Computed values

triclinic Ba<sub>24</sub>AuIn<sub>16</sub>P<sub>31</sub> (P1, #1)
functional: HSEsol
calculated VBM–CBM gap: 0.81 eV

GeIr2O6 (Pmma)
functional: DFT (r2SCAN)
magnetic moment: 0.00 Bohr magnetons per atom